r2SCAN predicts that melt-quenched amorphous B0.47Mg0.19Zr0.18Si0.16O1.58 (remark: a learned potential made the glass) has a static dielectric constant of 8.25.

r2SCAN predicts that melt-quenched amorphous SnInGaOx (Sn:In:Ga = 38:35:27) (remark: a learned potential made the glass) has a static dielectric constant of 15.4.

r2SCAN gives melt-quenched amorphous Zn0.65Sn0.15Al0.13Si0.07O1.29 (remark: a learned potential made the glass) a static dielectric constant of 12.1.

r2SCAN predicts that melt-quenched amorphous Si0.52La0.35Al0.13O1.76 (remark: a learned potential made the glass) has a static dielectric constant of 11.3.

r2SCAN gives amorphous Si54Ca20La16B10 oxynitride with 28% N (remark: a learned potential made the glass) a static dielectric constant of 12.1.

r2SCAN predicts that melt-quenched amorphous Zr0.54Ta0.27Hf0.19O2.13 (remark: a learned potential made the glass) has a static dielectric constant of 22.5.

r2SCAN predicts that melt-quenched amorphous silicon boron aluminum oxynitride (Si0.49B0.37Al0.14O0.732N0.675) (remark: a learned potential made the glass) has a static dielectric constant of 6.14.

r2SCAN predicts that melt-quenched amorphous silicon aluminum boron oxynitride (Si0.75Al0.19B0.06O1.318N0.372) (remark: a learned potential made the glass) has a static dielectric constant of 5.00.